Computed values

## ScAlN2 (space group R-3m), -1% biaxial strain in the (11-20) plane
PET-OMat-S (machine-learned potential) results
energy relative to the unstrained cell: 3.181 meV/atom
mean in-plane stress, positive in tension: -5.101 GPa

## ScGe2SbS5, sheet, +1.5% biaxial strain in its plane
DFT-PBE results
energy relative to the unstrained cell: 3.258 meV/atom
mean in-plane stress, positive in tension: 2.647 N/m

## Cd3SeTe2 (space group Imm2), +2.25% biaxial strain in the (001) plane, other dimensions held
DFT-PBEsol results
remark: doubtful
energy relative to the unstrained cell: 8.291 meV/atom

## half-Heusler TiCoSb, -1.2% uniaxial strain along [110]
LAK results
energy relative to the unstrained cell: 1.630 meV/atom
uniaxial stress, positive in tension: -2.500 GPa

## cubic CsPbBr3, +2% uniaxial strain along [110]
DFT-PBEsol results
energy relative to the unstrained cell: 0.662 meV/atom
uniaxial stress, positive in tension: 0.278 GPa

## cubic perovskite SrCoO3 (space group Pm-3m), -1% biaxial strain in the (001) plane
PET-OMat-S (machine-learned potential) results
energy relative to the unstrained cell: 0.959 meV/atom
mean in-plane stress, positive in tension: -1.329 GPa

## SrPdO2 (space group P4/mmm), +1% biaxial strain in the (100) plane
PET-MAD-S 1.6 (machine-learned potential) results
energy relative to the unstrained cell: 2.151 meV/atom
mean in-plane stress, positive in tension: 2.338 GPa

## HgZn3S4 (space group Pm), +3% biaxial strain in the (010) plane, other dimensions held
DFT (r2SCAN) results
energy relative to the unstrained cell: 18.96 meV/atom
mean in-plane stress, positive in tension: 4.511 GPa